Simulation summary

freestanding ZrO$_{2}$ membrane with (101) faces and 6 cation layers, derived from the tetragonal P42/nmc polymorph, (hkl) referred to 3.6 × 3.6 × 5.2 Å, 2 H$_{2}$O taken up on each face, 2 Y-for-Zr substitution and 1 O vacancy per 45 Å² cell, dopants in the middle layers
functional: r2SCAN on r2SCAN+rVV10 geometries
remark: not checked against measurements
ΔE$_{sol}$ (host + bixbyite Y$_{2}$O$_{3}$ → doped host + monoclinic ZrO$_{2}$): 0.006 eV per Y

MeCpPtMe3 + CH$_{3}$CH$_{2}$OH gas-phase protolysis to Pt(CH$_{3}$CH$_{2}$O)(CH$_{3}$)$_{3}$ + MeCpH, MeCpH: 1-methylcyclopentadiene
functional: r2SCAN-D4//ωB97X-D3(BJ)
remark: the same calculation in ωB97M-V missed its lab check on transition metals' reaction enthalpies
enthalpy of reaction at 298 K: 126.9 kJ mol⁻¹

Ga7AlAs8 (space group F-43m), Bi on Ga's site, an ordered alloy, on the 4a site with 4 As neighbours at a mean 2.46 Å
functional: r2SCAN with HSE06 band edges
zero-phonon line energy E$_{ZPL}$ for capture of a hole by the defect with charge 0: 0.83 eV

amorphous Ga-Zn-O with Ga:Zn = 1:1, Ga atom (bonded to 4 O; 3.41 Å from the defect) at interstitial H (charge -1; as H on metal; nearest metals Zn at 1.6 Å, Zn at 1.6 Å, Ga at 2.7 Å, Ga at 3.0 Å and Ga at 3.4 Å)
functional: HSE06 on r2SCAN geometries
remark: such values missed their lab check; a learned potential made the glass; usually not the lowest form at this charge; includes a lasting rearrangement of the glass; the sign means little, as η is near 1
⁷¹Ga C_Q: -5.9 MHz

B4 zinc oxide, Zn-site In adjacent to Zn-site Cu ($\mathrm{In_{Zn}}$–$\mathrm{Cu_{Zn}}$), charge +1, spin 1/2, about C1 symmetry, nucleus: Cu with 4 O at 1.91 to 2.14 Å, part of the defect and with the most spin
functional: r2SCAN on HSE06 geometries
remark: not checked against measurements
C$_{Q}$(⁶³Cu): 101 MHz

β-Si$_{3}$N$_{4}$(0001) terminated with 6.0 NH$_{2}$ and 6.0 NH groups per nm², reaction N-H* + N-Ti(NMe2)3* → (N)2Ti(NMe2)2* + HNMe2 (later ligand exchange; following N-H* + Ti(NMe2)4 → N-Ti(NMe2)3* + HNMe2; the grafted Ti is bonded to one NH of the surface), 1.50 nm² surface cell
functional: r2SCAN+rVV10
TS bond length of the new H-N bond: 1.33 angstrom
TS bond length of the new Ti-N bond: 2.40 angstrom
TS bond length of the scissile N-H bond: 1.25 angstrom
TS bond length of the scissile Ti-N bond: 2.29 angstrom
lower bound on the imaginary barrier frequency ω‡: 1043 1/cm

SiMe3Cl adsorbed on TiN(111), with a full layer of F in the places of the next N, coverage 1.08 per nm², intact
functional: r2SCAN+rVV10
remark: not checked against measurements; an idealized termination; at best metastable, as a reacted form is lower in r2SCAN+rVV10
adsorbate binding energy E$_{b}$ (more negative = stronger binding): -0.36 eV

InP (space group F-43m), ordered alloy with N on 1 of 8 P sites, neutral In8P7N cell of symmetry F-43m, in tension along [111], other stresses relaxed
functional: r2SCAN
true stress at 1% tensile strain: 1.14 GPa
true stress at 2.5% tensile strain: 2.87 GPa
true stress at 5% tensile strain: 5.63 GPa
true stress at 7.5% tensile strain: 8.10 GPa
true stress at 8.8% tensile strain: 9.14 GPa
true stress at 10% tensile strain: 10.0 GPa

reaction MoCp(CO)2(NO)* → Mo(CO)2(NO)* + (Cp)* on Mo(110) precovered with 6.8 O per nm², 1.75 nm² surface supercell
functional: harmonic transition-state theory on r2SCAN+rVV10//rev-vdW-DF2
remark: the same calculation in rev-vdW-DF2 missed its lab check on clean surfaces' barriers; an adsorbed state may be short-lived; DFT didn't follow the whole path; the saddle is mainly another motion than the bond's breaking; may be too fast, as any rise to the separated fragments isn't counted
decadic logarithm of the forward rate coefficient in s⁻¹ at 200 °C: -24.1
decadic logarithm of the forward rate coefficient in s⁻¹ at 300 °C: -17.5
decadic logarithm of the forward rate coefficient in s⁻¹ at 400 °C: -12.8

Si dangling bond (backed by three N) with the Si replaced by Sb, near the interface of Si$_{3}$N$_{4}$ on the polar faces of GaN, interface 2 between GaN (N face, (000$\bar{1}$)) and amorphous Si$_{3}$N$_{4}$, 1.0 Å into the Si$_{3}$N$_{4}$
functional: HISS
remark: one site in one model; one charge is only metastable; the glass itself may hold the carrier; the same calculation in HSE06 missed its lab check
ε(0/-1) − E$_{VBM}$, GaN: 4.72 eV
ε(0/-2) − E$_{VBM}$, GaN: 4.65 eV
ε(-1/-2) − E$_{VBM}$, GaN: 4.58 eV

adsorbate-free Ru(0001), C atom (bonded to 3 H and C) of intact adsorbed BuPO3H2, coverage 0.63 × 10¹⁴ cm⁻²
functional: PBEsol ΔSCF on r2SCAN+rVV10 geometries
remark: not checked against measurements
core-level C 1s binding-energy shift (relative to C bonded to 3 H and C in gaseous BuPO3H2, after adding the adsorbate-free surface's work function): -1.33 eV

electron attachment to an isolated SbCl$_{2}$(NiPr$_{2}$) molecule with dissociation into neutral SbCl$_{2}$ and the NiPr$_{2}$⁻ anion
functional: r2SCAN-D4//ωB97X-D3(BJ)
remark: not checked against measurements
reaction threshold energy from thermochemistry at 0 K: 1.51 eV

amorphous In-Ga-O with In:Ga = 1:2, In atom (bonded to 6 O at 2.06 to 2.43 Å), no defects, quench #4
functional: HSE06 on r2SCAN geometries
remark: such values missed their lab check, which had only other elements; a learned potential made the glass
C_Q(¹¹⁵In): 329 MHz

bare θ-TaN(0001), ending in Ta, N atom (in C4H12NSi; bonded to 2 C and Si, and to Ta of the surface) of reacted SiMe2(NMe2)2 (split into C4H12NSi (on Ta) and C2H6N (on Ta)), coverage 1.12 × 10¹⁴ cm⁻²
functional: RPBE ΔSCF on r2SCAN+rVV10 geometries
remark: not checked against measurements; the surface is metastable, as it has a lower form; other products may be lower
work-function-corrected N 1s BE shift (adsorbate-free surface Φ added) relative to N bonded to 2 C and Si in gas-phase Me2Si(NMe2)2: 0.40 eV

reaction Ni(CH2CHCH2)(Cp)* → Ni(CH2CHCH2)* + (Cp)* on Al/Ni-terminated NiAl(110) precovered with 4.3 C2H5 per nm², 0.94 nm² surface supercell
functional: harmonic transition-state theory on optB88-vdW//rev-vdW-DF2
remark: the same calculation in rev-vdW-DF2 missed its lab check on clean surfaces' barriers; the layer rearranges into a higher form than its reference, and a lower one may exist; a lower path, on which other bonds change too, may exist; a lower path may have been missed; only an estimate, as no saddle converged; may be too fast, as any rise to the separated fragments isn't counted
decadic logarithm of the forward rate coefficient in s⁻¹ at 200 °C: -14.6
decadic logarithm of the forward rate coefficient in s⁻¹ at 300 °C: -9.9
decadic logarithm of the forward rate coefficient in s⁻¹ at 400 °C: -6.7
base-10 logarithm of the reaction probability per incident gas molecule at 300 °C, if not blocked by the layer: -23.2

wurtzite GaN (space group P63mc), Cd on Ga's site next to S on N's site, charge 0
functional: r2SCAN
Bader charge on a single N atom at 4.0 Å from the defect centre: -1.61 e
⟨q$_{Bader}$⟩ over 2 Ga atoms at 4.0 Å from the defect centre: 1.61 e
⟨q$_{Bader}$⟩ over 2 N atoms at 4.2 Å from the defect centre: -1.61 e